{"formula": "hexagonal ZrO", "sg": "P-62m", "case": "+3.6% shear strain between [0001] and [1-100]", "xc": "BEEF-vdW", "density of states within about 0.2 eV of the Fermi level [states/eV per atom]": 0.043, "energy relative to the unstrained cell [meV/atom]": 6.577, "shear stress [GPa]": 4.431}
{"formula": "LiRhAl2", "sg": "Fm-3m", "xc": "MS0", "density of states within about 0.2 eV of the Fermi level [states/eV per atom]": 0.354, "mean Fermi velocity [10⁵ m/s]": 8.508}
{"formula": "Nb2CuGe", "sg": "P4/mmm", "xc": "HSE", "density of states within about 0.2 eV of the Fermi level [states/eV per atom]": 0.325, "mean Fermi velocity [10⁵ m/s]": 6.302, "shear modulus (Hill average) [GPa]": 62.76, "Young's modulus (Hill average) [GPa]": 168.3, "elastic constant C11 [GPa]": 205.7, "elastic constant C12 [GPa]": 174.9}
{"formula": "A15 V3Au", "sg": "Pm-3n", "case": "+2.4% biaxial strain in the (001) plane, other dimensions held", "xc": "OFR2", "remark": "doubtful: the average over energy may be far from the value at the Fermi level itself, and can even change the other way", "density of states within about 0.2 eV of the Fermi level [states/eV per atom]": 1.756}
{"formula": "Hf2GaSb3", "sg": "P-4m2", "case": "at 6 GPa", "xc": "r²SCAN", "density of states within about 0.2 eV of the Fermi level [states/eV per atom]": 0.315}
{"formula": "NaCa3Zn2", "sg": "P4mm", "case": "on the lattice of SrCa3Zn2", "xc": "LDA (VWN)", "density of states within about 0.2 eV of the Fermi level [states/eV per atom]": 0.782}
{"formula": "MoPt2-type VPt2", "sg": "Immm", "case": "-1.5% biaxial strain in the (010) plane", "xc": "GGA-PBEsol", "density of states within about 0.2 eV of the Fermi level [states/eV per atom]": 0.646, "mean Fermi velocity [10⁵ m/s]": 4.987, "energy relative to the unstrained cell [meV/atom]": 7.545, "mean in-plane stress, positive in tension [GPa]": -5.775}
{"formula": "SrIrGe2", "sg": "R-3m", "case": "+1.5% biaxial strain in the (0001) plane", "xc": "HSE", "density of states within about 0.2 eV of the Fermi level [states/eV per atom]": 0.546, "mean Fermi velocity [10⁵ m/s]": 4.574, "energy relative to the unstrained cell [meV/atom]": 6.392, "mean in-plane stress, positive in tension [GPa]": 3.024}
{"formula": "InGa3PSb3", "sg": "P3m1", "xc": "LDA", "density of states within about 0.2 eV of the Fermi level [states/eV per atom]": 0.082}
{"formula": "YGaH6", "sg": "R-3m", "case": "-1% biaxial strain in the (0001) plane", "xc": "rVV10", "density of states within about 0.2 eV of the Fermi level [states/eV per atom]": 0.085, "energy relative to the unstrained cell [meV/atom]": 1.069, "mean in-plane stress, positive in tension [GPa]": -1.722}
{"formula": "YNbSi", "sg": "P4/nmm", "xc": "LAK", "density of states within about 0.2 eV of the Fermi level [states/eV per atom]": 0.972}
{"formula": "HfMn3CuZn", "sg": "R3m", "xc": "N12", "density of states within about 0.2 eV of the Fermi level [states/eV per atom]": 0.938}
{"formula": "LaYAgZn", "sg": "F-43m", "xc": "AM05", "density of states within about 0.2 eV of the Fermi level [states/eV per atom]": 1.076, "mean Fermi velocity [10⁵ m/s]": 2.990}
{"formula": "Ga2AlPSb2", "sg": "P3m1", "case": "+1.5% uniaxial strain along [1-100], other dimensions held", "xc": "HSE", "density of states within about 0.2 eV of the Fermi level [states/eV per atom]": 0.016}
{"formula": "ZrAgCu4", "sg": "F-43m", "xc": "GGA-PBEsol", "density of states within about 0.2 eV of the Fermi level [states/eV per atom]": 0.558}
{"formula": "Au2Zn", "sg": "I4/mmm", "xc": "HSE", "density of states within about 0.2 eV of the Fermi level [states/eV per atom]": 0.239, "mean Fermi velocity [10⁵ m/s]": 12.73}
{"formula": "PtNi3Ge2", "sg": "P4mm", "xc": "LDA", "density of states within about 0.2 eV of the Fermi level [states/eV per atom]": 0.222}
{"formula": "Hf3Se4Te2", "sg": "P-3m1", "xc": "rev-vdW-DF2", "density of states within about 0.2 eV of the Fermi level [states/eV per atom]": 0.216}
{"formula": "Hf2MoN", "sg": "Immm", "xc": "GGA-PBEsol", "density of states within about 0.2 eV of the Fermi level [states/eV per atom]": 0.645, "mean Fermi velocity [10⁵ m/s]": 3.090}
{"formula": "Hf2VPt", "sg": "Fm-3m", "xc": "HSEsol", "density of states within about 0.2 eV of the Fermi level [states/eV per atom]": 0.806, "spin polarisation near the Fermi level [%]": -30.83, "largest spin moment on one atom [μB]": 2.117}
{"formula": "ZrGaAl2", "sg": "I4/mmm", "case": "at 10 GPa", "xc": "r²SCAN", "density of states within about 0.2 eV of the Fermi level [states/eV per atom]": 0.276, "mean Fermi velocity [10⁵ m/s]": 7.325}
{"formula": "Ag2Ga2S3Te", "sg": "P3m1", "xc": "HLE17", "density of states within about 0.2 eV of the Fermi level [states/eV per atom]": 0.294}
{"formula": "AgIn2Au", "sg": "I4mm", "xc": "r²SCAN", "density of states within about 0.2 eV of the Fermi level [states/eV per atom]": 0.311, "mean Fermi velocity [10⁵ m/s]": 10.35, "Drude plasma energy (mean over directions) [eV]": 7.419, "Drude plasma energy (in the basal plane) [eV]": 7.558, "Drude plasma energy (along c) [eV]": 7.132, "resistivity times mean free path, ρλ (mean over directions) [10⁻¹⁶ Ω m²]": 11.13}
{"formula": "copper silver sulfide (AgCuS)", "sg": "P63/mmc", "xc": "LDA", "density of states within about 0.2 eV of the Fermi level [states/eV per atom]": 0.035}
{"formula": "Ti2ZnN MAX phase", "xc": "revTPSS", "density of states within about 0.2 eV of the Fermi level [states/eV per atom]": 0.533}
{"formula": "FeCo3Cu2", "sg": "P2/m", "xc": "HISS", "density of states within about 0.2 eV of the Fermi level [states/eV per atom]": 0.233, "spin polarisation near the Fermi level [%]": -11.16, "largest spin moment on one atom [μB]": 3.347}
{"formula": "Sn2GeSi", "sg": "Pmm2", "case": "-2.25% uniaxial strain along [010]", "xc": "rMS-RPBEl", "density of states within about 0.2 eV of the Fermi level [states/eV per atom]": 0.046, "energy relative to the unstrained cell [meV/atom]": 5.133, "uniaxial stress, positive in tension [GPa]": -2.500}
{"formula": "MgTiAu2Si2", "sg": "P-6m2", "xc": "r²SCAN", "density of states within about 0.2 eV of the Fermi level [states/eV per atom]": 0.287, "spin polarisation near the Fermi level [%]": 39.91, "largest spin moment on one atom [μB]": 0.304}
{"formula": "ScIr2Ga2", "sg": "I4/mmm", "case": "on the lattice of LaIr2Ga2", "xc": "r²SCAN", "density of states within about 0.2 eV of the Fermi level [states/eV per atom]": 0.471}
{"formula": "Cd4SnS5", "sg": "I4/mmm", "case": "at 2 GPa", "xc": "GGA-PBEsol", "density of states within about 0.2 eV of the Fermi level [states/eV per atom]": 0.133}
{"formula": "Y2Sc2Si2N", "sg": "I4/mmm", "case": "on the lattice of Y2Sc2Ge2N", "xc": "HISS", "density of states within about 0.2 eV of the Fermi level [states/eV per atom]": 0.524}
{"formula": "Co2AlSi2", "sg": "P-3m1", "case": "+1.5% biaxial strain in the (10-10) plane", "xc": "HSE12s", "density of states within about 0.2 eV of the Fermi level [states/eV per atom]": 0.218, "energy relative to the unstrained cell [meV/atom]": 7.362, "mean in-plane stress, positive in tension [GPa]": 6.542}